| compound | symmetry | case | functional | remark | result |
|---|---|---|---|---|---|
| Ti-Pt-Au compound TiPtAu | - | thin film exposing the (001) face, ~8 Å thick, indexed on the ordered crystal's axes, outermost Au replaced by Zn | PBEsol | - | ⟨dNN⟩ 2.635 Å; thickness d from the bottommost to the topmost atom 6.885 Å; nearest-neighbour separation between a substitutional atom and the host film 2.633 Å |
| Y₂NiF₈ (yttrium nickel fluoride) | #12 | (110) surface, 11.0 Å slab | PBEsol+DMFT | - | largest long-lived d-shell local moment in the paramagnetic state 1.929 μ_B; largest instantaneous d-shell magnetic moment 1.947 μ_B |
| Cd2HgTe3 | Pmn21 | - | PET-OMat-S (machine-learned potential) | - | cell volume per atom 36.6 Å³/atom |
| Cu₈Se (copper selenide) | #139 | (100) surface, 3.9 Å slab | HSE06 | doubtful | DOS within ~0.2 eV of EF 0.186 states/eV per atom |
| Y-Pd-Ga compound Y₂PdGa | #225 | (110) surface, 12.4 Å slab | PBEsol | - | work function Φ 3.49 eV |
| ordered MgZr₀.₂₅Ti₀.₇₅O₃ | #2 | - | LDA | doubtful: it includes the strain energy of another functional's geometry | enthalpy of formation -3.33 eV/atom |
| MgSrS₂O₈ | #148 | - | HSE06 | - | unit-cell edge length a 4.809 Å; cell length c 21.57 Å |
| Ca-Au-Zn compound CaAuZn₂ | #63 | - | PBEsol | - | DOS within ~0.2 eV of EF 0.547 states/eV per atom; polycrystalline shear modulus in the Voigt-Reuss-Hill approximation 23.86 GPa; Hill-averaged Young's modulus 64.51 GPa; Poisson's ratio νH in the Hill approximation 0.352; longitudinal sound velocity vl (polycrystalline) 3.600 km s⁻¹; transverse sound velocity vt of the polycrystalline aggregate 1.720 km s⁻¹ |
| ordered Sc₀.₂In₀.₈N(010) | #8 | 5.3 Å slab | optB88-vdW | doubtful: it includes the strain energy of another functional's geometry | specific surface energy 1.65 J/m² |
| Zr-Rh-Au compound Zr₂Rh₂Au | #127 | (100) surface, 11.0 Å slab | r²SCAN | doubtful: the cells may differ in a second way, such as a distortion that only some of them made, so their differences needn't come from the stated change | DOS within ~0.2 eV of EF 0.527 states/eV per atom |
| hexagonal palladium monotelluride | - | substitutional bismuth on the palladium site (Bi(Pd)), 12.5% Bi substitution | HSE06 | - | DOS within ~0.4 eV of EF 0.446 states/eV per atom |
| trigonal BaSi2 | P-3m1 | neutral Si-on-Ba antisite, 27-atom cell, Si-rich | r²SCAN | - | defect formation enthalpy ΔHf 2.10 eV |
| Rb₂TeO₂F₄(101) | #87 | 5.1 Å slab | PBEsol | - | IP 6.30 eV |
| SnSi₁₃ (tin silicide) | #44 | substitutional gallium on the silicon site (Ga(Si)) (site 1 of 7), 1/26 substitution | r²SCAN | - | unit-cell edge length a 3.887 Å; b-axis length 27.42 Å; cell length c 5.549 Å; avg. dopant–NN distance (4 neighbors) 2.406 Å; ΔV_atom/V_atom 0.444 % |
| NbRhAu | I4mm | (110) surface, 11.9 Å film | HSE06 | - | calculated band gap 0.00 eV |
| Cu2VSe3S | Cm | - | vdW-DF | doubtful: it includes the strain energy of another functional's geometry | ΔE_mix vs. P-42m Cu₂VS₄ and P-42m Cu₂VSe₄ -1.870 meV atom⁻¹ |
| RhBiS | P213 | Te substituting for Bi, 1 in 8 | r²SCAN | - | calculated largest energy gap near the Fermi level 0.537 eV; calculated E_gap (HOMO-LUMO) 0.000 eV |
| Pb₂SeBr₂ | #166 | - | r²SCAN+rVV10 | - | cell volume per atom 32.7 Å³/atom |
| Y-Hf-Ni compound YHfNi | #129 | - | PBEsol | - | elastic stiffness constant C33 152.0 GPa; elastic stiffness constant C44 28.85 GPa; Poisson's ratio νH in the Hill approximation 0.325; longitudinal sound velocity vl (polycrystalline) 4.063 km s⁻¹; transverse sound velocity vt of the polycrystalline aggregate 2.069 km s⁻¹; Debye characteristic temperature from elastic data 250.6 K |
| InSb₃Se₂Te₄ | #6 | - | rev-vdW-DF2 | - | enthalpy of formation -0.19 eV/atom |
| Ta-Rh-In compound Ta₂Rh₂In | - | thin film exposing the (001) face, ≈8-Å-thick layer, indices in the ordered crystal's lattice basis | MS-PBEl | - | calculated band gap 0.00 eV |
| Ti₃CN₂(001) | #63 | 8.5 Å slab | PBEsol | - | DOS within ~0.2 eV of EF 0.313 states/eV per atom |
| ScTiIr | P31m | neutral Sc vacancy, 27-atom cell, from the pure elements | PET-OMat-S (machine-learned potential) | - | defect formation enthalpy ΔHf 3.00 eV |
| Ti₃PtO (titanium platinum oxide) | #140 | substitutional zirconium on the titanium site (Zr(Ti)) (15-fold site), 16.7% Zr substitution | r²SCAN | - | DOS within ~0.4 eV of EF 0.931 states/eV per atom |
| NaCd₄As₃ (sodium cadmium arsenide) | #166 | substitutional magnesium on the cadmium site (Mg(Cd)) (3-fold site), 1/16 substitution | r²SCAN | - | DOS within ~0.4 eV of EF 0.054 states/eV per atom |
| Hf₂Se₃ (hafnium selenide) | #163 | neutral hafnium monovacancy (V(Hf)) (site 2 of 3), Hf-rich limit, 40-atom supercell | PBEsol | - | defect formation enthalpy ΔHf 0.91 eV |
| delta′-dititanium nitride | - | substitutional cadmium on the titanium site (Cd(Ti)), 1/20 substitution | r²SCAN | - | unit-cell edge length a 4.154 Å; cell length c 8.867 Å; avg. dopant–NN distance (3 neighbors) 2.377 Å; ΔV_atom/V_atom 1.418 % |
| HfCo2Al | Fm-3m | neutral Hf vacancy, 32-atom cell | PBEsol+DMFT | - | largest long-lived d-shell local moment in the paramagnetic state 0.314 μ_B; largest instantaneous d-shell magnetic moment 1.445 μ_B |
| CoLaBN | #129 | substitutional carbon on the boron site (C(B)), 1/8 substitution | r²SCAN | - | DOS within ~0.4 eV of EF 0.193 states/eV per atom |
| ordered W₀.₅Mo₀.₅STe | #160 | substitutional bromine on the sulfur site (Br(S)) (next to 3 Mo), 1/8 substitution | rVV10 | - | substitution energy E_sub 0.92 eV |
| Ga₆P₂As₃Sb | #25 | - | r²SCAN | - | unit-cell edge length a 4.013 Å; b-axis length 12.05 Å; cell length c 5.651 Å |
| ordered Ga₀.₆Al₀.₄P₀.₄As₀.₆ | #8 | neutral aluminum-on-arsenic antisite defect (Al(As)) (next to 3 Al and 1 Ga), 30-site supercell | LDA | doubtful: the moment doesn't fit the electron count, so bands are partly filled on this k-mesh | calculated largest energy gap near the Fermi level 0.571 eV; calculated E_gap (HOMO-LUMO) 0.000 eV |